r2SCAN meta-GGA gives SmAg2Si2 (#139) a ΔE_f of -0.46 eV atom⁻¹. r2SCAN meta-GGA gives K2PbIn2O6 (#63) a ΔE_f of -1.62 eV atom⁻¹. r2SCAN meta-GGA gives BiGaTeO6 (#150) a ΔE_f of -1.43 eV atom⁻¹. r2SCAN meta-GGA gives Ta4MoFe (Cmmm) a ΔE_f of -0.09 eV atom⁻¹. r²SCAN+rVV10 predicts that Y2CoC (#71) has a ΔE_f of -0.29 eV atom⁻¹. r2SCAN meta-GGA predicts that AgAl16Ti7O40 (#42) has a ΔE_f of -3.11 eV atom⁻¹. r2SCAN meta-GGA gives Pb6(BAs4O16)(AsO4) (P-4) a ΔE_f of -1.53 eV atom⁻¹. r²SCAN+D4 gives BiSb2Se2 (#12) (without spin polarization) a ΔE_f of -0.18 eV atom⁻¹. r2SCAN meta-GGA gives ordered Mg0.75Cd0.25Se (#215) a ΔE_f of -1.29 eV atom⁻¹. r²SCANh gives Ca7AgPd8Te8O48 (#2) a ΔE_f of -1.38 eV atom⁻¹. In the lab, CaTiO3 (β) shows a formation enthalpy of -1660.6 kJ/mol (298 K). HSE06 hybrid DFT gives cubic CaTiO3 (#221) a ΔE_f of -3.22 eV atom⁻¹. r²SCAN+rVV10 predicts that stannite CuZn2InS4 (#121) has a ΔE_f of -0.80 eV atom⁻¹. r2SCAN meta-GGA gives V2IrB2 (Pnnm) a ΔE_f of -0.75 eV atom⁻¹. HSE06+D3 gives Pb16O15S (Cm) a ΔE_f of -0.98 eV atom⁻¹. GGA-PBEsol gives HfCuSi2 (P4/nmm) a ΔE_f of -0.55 eV atom⁻¹. r²SCAN+rVV10 gives Li2HgSiO4 (I-42m) a ΔE_f of -2.17 eV atom⁻¹. r2SCAN meta-GGA gives YCrTeO6 (#163) a ΔE_f of -2.35 eV atom⁻¹. r2SCAN meta-GGA predicts that Cu2HgO4 (#2) has a ΔE_f of -0.48 eV atom⁻¹. r2SCAN meta-GGA predicts that Ru3Al2Ge4 (#63) has a ΔE_f of -0.33 eV atom⁻¹. r2SCAN meta-GGA gives Fe3GaSi2 (P-3m1) a ΔE_f of -0.11 eV atom⁻¹. r²SCAN+rVV10 gives La5GeTe4 (#87) a ΔE_f of -1.74 eV atom⁻¹. r2SCAN meta-GGA gives Rb2MgWO2(PO4)2 (#1) a ΔE_f of -2.56 eV atom⁻¹. r2SCAN meta-GGA gives Zr27VTe26 (#187) a ΔE_f of -0.94 eV atom⁻¹. r²SCAN+rVV10 predicts that HgTl6 (R-3) has a ΔE_f of 0.02 eV atom⁻¹.